{"formula": "bare W(110)", "case": "inhibitor layer of trimethoxy(propyl)silane (bound by Si(nPr)(OMe)3 → SiC5H13O2* + CH2O* + ½ H2), 1.48 nm² cell", "xc": "optB88-vdW//r2SCAN+rVV10", "remark": "r2SCAN+rVV10 missed its lab check on layers' densities and losses; its electronic state is in doubt", "reaction energy per added molecule from 1.3 to 2 per nm² [eV]": -1.05, "reaction energy per added molecule from 2 to 2.7 per nm² [eV]": 0.98}
{"formula": "clean (0001) facet of Ru", "case": "inhibitor layer of 1,3-diisopropylimidazol-2-ylidene (bound by IiPr → C9H15N2* + ½ H2), in-plane cell area 1.57 nm²", "xc": "r2SCAN+rVV10", "remark": "this method missed its lab check on layers' densities and losses", "reaction energy per added molecule from 0 to 0.6 per nm² [eV]": -2.81, "reaction energy per added molecule from 0.6 to 1.3 per nm² [eV]": -2.41, "reaction energy per added molecule from 1.3 to 1.9 per nm² [eV]": -1.43}
{"formula": "amorphous HfO2 surface with an OH density of 6.7 nm⁻²", "case": "inhibitor layer of hexanethiol (bound by HexSH + OH* → C6H13S* + H2O), in-plane cell area 1.19 nm²", "xc": "rev-vdW-DF2//r2SCAN+rVV10", "remark": "r2SCAN+rVV10 missed its lab check on layers' densities and losses; one patch of a glass that a learned potential made; the full layer is unfavourable at 200 °C and 100 Pa", "reaction energy per added molecule from 3.3 to 4.2 per nm² [eV]": 0.09, "reaction energy per added molecule from 4.2 to 5 per nm² [eV]": 0.58}
{"formula": "clean Cu(111) single-crystal surface", "case": "ordered monolayer of the alkyne C6H10 (R-C≡CH → RCC* + ½ H2, R = butyl)", "xc": "BEEF-vdW on rev-vdW-DF2 geometries", "remark": "not checked against measurements; a small difference, which magnifies errors", "ΔE per added molecule (3.64 → 4.55 molecules/nm², ΔE < 0 favorable) [eV]": -0.5, "ΔE per added molecule (4.55 → 5.21 molecules/nm², ΔE < 0 favorable) [eV]": -0.1}
{"formula": "methylated amorphous SiO2 with 2.8 Si-CH3/nm² and 1.4 OH/nm² (model of SiOCH)", "case": "inhibitor layer of pivalic acid (bound by tBuCOOH + OH* → C5H9O2* + H2O), in-plane cell area 1.45 nm²", "xc": "ωB97M-V//r2SCAN+rVV10", "remark": "r2SCAN+rVV10 missed its lab check on layers' densities and losses; another form might fill its gaps; one patch of a glass that a learned potential made; the slab may have a lower form; this layer may not form", "reaction energy per added molecule from 0 to 0.7 per nm² [eV]": -0.21, "reaction energy per added molecule from 0.7 to 1.4 per nm² [eV]": 0.47}
{"formula": "clean Co(0001) single-crystal surface", "case": "ordered monolayer of the alkyne C10H18 (R-C≡CH → RCC* + ½ H2, R = octyl)", "xc": "r2SCAN+rVV10 on rev-vdW-DF2 geometries", "remark": "not checked against measurements; a small difference, which magnifies errors", "ΔE per added molecule (3.81 → 4.76 molecules/nm², ΔE < 0 favorable) [eV]": -2.5, "ΔE per added molecule (4.76 → 5.44 molecules/nm², ΔE < 0 favorable) [eV]": -2.1}
{"formula": "bare (001)-oriented monoclinic WO3 surface", "case": "ordered monolayer of the carboxylic acid C3H6O2 (R-COOH → RCOO* + H*, R = ethyl, H* on a surface anion)", "xc": "optB88-vdW on rev-vdW-DF2 geometries", "remark": "not checked against measurements; a small difference, which magnifies errors; at one density or more, protons moved, so the layer isn't quite the equation's product", "ΔE per added molecule (1.84 → 3.69 molecules/nm², ΔE < 0 favorable) [eV]": -1.6}
{"formula": "clean Ir(111) single-crystal surface", "case": "ordered monolayer of the thiol C18H38S (R-SH → RS* + ½ H2, R = octadecyl)", "xc": "r2SCAN+rVV10 on rev-vdW-DF2 geometries", "remark": "not checked against measurements; a thicker slab probably binds a little more strongly; a small difference, which magnifies errors", "ΔE per added molecule (3.93 → 4.49 molecules/nm², ΔE < 0 favorable) [eV]": -3.0, "ΔE per added molecule (4.49 → 5.24 molecules/nm², ΔE < 0 favorable) [eV]": -1.0}
{"formula": "amorphous Si3N4 with 4.3 NH2 and 4.3 NH per nm²", "case": "inhibitor layer of dichlorodimethylsilane (bound by SiMe2Cl2 + H* → SiC2H6Cl* + HCl), 1.16 nm² cell", "xc": "rev-vdW-DF2//r2SCAN+rVV10", "remark": "r2SCAN+rVV10 missed its lab check on layers' densities and losses; one patch of a glass that a learned potential made; the slab has a lower form", "reaction energy per added molecule from 0 to 0.9 per nm² [eV]": -0.19, "reaction energy per added molecule from 0.9 to 1.7 per nm² [eV]": 0.01, "reaction energy per added molecule from 1.7 to 2.6 per nm² [eV]": 0.30, "reaction energy per added molecule from 2.6 to 3.4 per nm² [eV]": 0.90}
{"formula": "a-Al2O3 with 7.2 F/nm²", "case": "inhibitor layer of aniline (bound by aniline → aniline*), in-plane cell area 1.11 nm²", "xc": "r2SCAN+rVV10", "remark": "this method missed its lab check on layers' densities and losses; one more molecule would fit; one patch of a glass that a learned potential made; the slab has a lower form", "reaction energy per added molecule from 0 to 0.9 per nm² [eV]": -2.00, "reaction energy per added molecule from 0.9 to 1.8 per nm² [eV]": -1.22}
{"formula": "bare TiN(100)", "case": "inhibitor layer of trichloro(propyl)silane (bound by Si(nPr)Cl3 → SiC3H7Cl2* + Cl*), 1.78 nm² cell", "xc": "r2SCAN+rVV10", "remark": "this method missed its lab check on layers' densities and losses; its electronic state is in doubt", "reaction energy per added molecule from 0 to 0.6 per nm² [eV]": -2.56, "reaction energy per added molecule from 0.6 to 1.1 per nm² [eV]": -2.43, "reaction energy per added molecule from 1.1 to 1.7 per nm² [eV]": -2.21, "reaction energy per added molecule from 1.7 to 2.2 per nm² [eV]": -1.52}
{"formula": "bare (-111)-oriented monoclinic ZrO2 surface", "case": "ordered monolayer of the sulfonic acid C8H18O3S (R-SO3H → RSO3* + H*, R = octyl, H* on a surface anion)", "xc": "BEEF-vdW on rev-vdW-DF2 geometries", "remark": "not checked against measurements; a small difference, which magnifies errors", "ΔE per added molecule (2.25 → 4.51 molecules/nm², ΔE < 0 favorable) [eV]": -1.3}
{"formula": "clean Pt(111) single-crystal surface", "case": "ordered monolayer of the thiol C18H38S (R-SH → RS* + ½ H2, R = octadecyl)", "xc": "r2SCAN+rVV10 on rev-vdW-DF2 geometries", "remark": "not checked against measurements; a small difference, which magnifies errors", "ΔE per added molecule (3.75 → 4.28 molecules/nm², ΔE < 0 favorable) [eV]": -2.7, "ΔE per added molecule (4.28 → 5.00 molecules/nm², ΔE < 0 favorable) [eV]": -1.7}
{"formula": "hydroxylated wz-ZnO(0001) slab with a bridging OH surface density of 5.6 nm⁻²", "case": "inhibitor layer of aniline (bound by aniline + OH* → C6H6N* + H2O), in-plane cell area 1.44 nm²", "xc": "optB88-vdW//r2SCAN+rVV10", "remark": "r2SCAN+rVV10 missed its lab check on layers' densities and losses; the full layer is unfavourable at 200 °C and 100 Pa", "reaction energy per added molecule from 4.2 to 4.9 per nm² [eV]": 0.36, "reaction energy per added molecule from 4.9 to 5.5 per nm² [eV]": 1.39}
{"formula": "bare Mo(110)", "case": "ordered monolayer of the amine C8H19N (R-NH2 → RNH2*, R = octyl)", "xc": "optB88-vdW on rev-vdW-DF2 geometries", "remark": "not checked against measurements; a small difference, which magnifies errors", "ΔE per added molecule (3.58 → 4.09 molecules/nm², ΔE < 0 favorable) [eV]": -1.3, "ΔE per added molecule (4.09 → 4.77 molecules/nm², ΔE < 0 favorable) [eV]": -1.6}
{"formula": "bare (111)-oriented Cu2O surface", "case": "ordered monolayer of the phosphonic acid C6H6F9O3P (R-PO(OH)2 → RPO3H* + H*, R = 1H,1H,2H,2H-perfluorohexyl, H* on a surface anion)", "xc": "BEEF-vdW on rev-vdW-DF2 geometries", "remark": "not checked against measurements; a non-stoichiometric surface may be more stable; a small difference, which magnifies errors; at one density or more, includes a rearrangement of the surface; at one density or more, a proton has passed between the heads, so the equation gives their average form", "ΔE per added molecule (2.15 → 3.23 molecules/nm², ΔE < 0 favorable) [eV]": -2.8}
{"formula": "bare (101)-oriented anatase TiO2 substrate", "case": "ordered monolayer of the thiol C12H23F3S (R-SH → RS* + H*, R = 12,12,12-trifluorododecyl, H* on a surface anion)", "xc": "BEEF-vdW on rev-vdW-DF2 geometries", "remark": "not checked against measurements; a small difference, which magnifies errors; at one density or more, protons moved, so the layer isn't quite the equation's product", "ΔE per added molecule (2.58 → 3.45 molecules/nm², ΔE < 0 favorable) [eV]": -1.3, "ΔE per added molecule (3.45 → 3.88 molecules/nm², ΔE < 0 favorable) [eV]": -0.3}
{"formula": "4H-SiC(0001), with one OH on each top Si atom", "case": "ordered monolayer of the silanetriol C18H40O3Si (O-H* + R-Si(OH)3 → O-Si(OH)2R* + H2O, R = octadecyl)", "xc": "r2SCAN+rVV10 on rev-vdW-DF2 geometries", "remark": "not checked against measurements; on the hexagonally stacked one of this polytype's two terraces; the silanes aren't cross-linked; a small difference, which magnifies errors; at one density or more, a proton has passed between the heads, so the equation gives their average form", "ΔE per added molecule (3.49 → 4.07 molecules/nm², ΔE < 0 favorable) [eV]": -2.2}
{"formula": "bare (001) face of TiSi2 in the C54 structure (Strukturbericht notation)", "case": "inhibitor layer of bis(dimethylamino)dimethylsilane (bound by SiMe2(NMe2)2 → SiC4H12N* + C2H6N*), in-plane cell area 1.57 nm²", "xc": "rev-vdW-DF2//r2SCAN+rVV10", "remark": "r2SCAN+rVV10 missed its lab check on layers' densities and losses; the slab has a lower form", "reaction energy per added molecule from 0 to 0.6 per nm² [eV]": -2.14, "reaction energy per added molecule from 0.6 to 1.3 per nm² [eV]": -2.03, "reaction energy per added molecule from 1.3 to 1.9 per nm² [eV]": 0.77}
{"formula": "clean Au(111) single-crystal surface", "case": "ordered monolayer of the phosphonic acid C12H27O3P (R-PO(OH)2 → RPO3H* + ½ H2, R = dodecyl)", "xc": "BEEF-vdW on rev-vdW-DF2 geometries", "remark": "not checked against measurements; without the herringbone reconstruction; a small difference, which magnifies errors", "ΔE per added molecule (3.43 → 3.92 molecules/nm², ΔE < 0 favorable) [eV]": -0.5, "ΔE per added molecule (3.92 → 4.58 molecules/nm², ΔE < 0 favorable) [eV]": -0.3}
{"formula": "Si(100)-(2×1), with one OH and one H on each dimer, and every OH on the same side of the row", "case": "inhibitor layer of aniline (bound by aniline → C6H6N* + H*, opening a bond of the surface), 1.18 nm² cell", "xc": "HSE06-D3(BJ)//r2SCAN+rVV10", "remark": "r2SCAN+rVV10 missed its lab check on layers' densities and losses; this layer may not form", "reaction energy per added molecule from 0 to 0.8 per nm² [eV]": -0.83, "reaction energy per added molecule from 0.8 to 1.7 per nm² [eV]": -1.02, "reaction energy per added molecule from 1.7 to 2.5 per nm² [eV]": -0.70, "reaction energy per added molecule from 2.5 to 3.4 per nm² [eV]": 0.42}